DFT results

| Formula | Space group | System | Functional | Result |
|---|---|---|---|---|
| NbMoIr2Co4 | C2 | 2 + 2 superlattice | GGA-PBEsol | volume 13 Å³ per atom |
| Ir3Co3Ti2 | No. 166 | (1+1) SL | GGA-PBEsol | bulk modulus 280 GPa |